First-principles data

PET-OMat-S (machine-learned potential) predicts that TaMo2 (Fd-3m, #227) has a longitudinal sound velocity v_l (polycrystalline) of 4.853 km s⁻¹, an isotropic aggregate V_S of 1.988 km s⁻¹ and an elastic Debye temperature θ_D of 259.6 K. PET-OMat-S (machine-learned potential) predicts that Ru2AgCu5 (P3m1, #156) (uniaxially strained by -3% along [0001]) has a strain energy of 8.115 meV atom⁻¹ and a uniaxial stress (tension positive) of -6.532 GPa. HSEsol predicts that PbSnMgSe3 (I4mm) has a theoretical VBM–CBM gap of 0.68 eV. r²SCAN gives rhodplumsite (Rh3Pb2S2) (biaxial ε_∥ = -1.6%, (0001) plane) a lattice strain perpendicular to the (0001) planes of 1.529 %.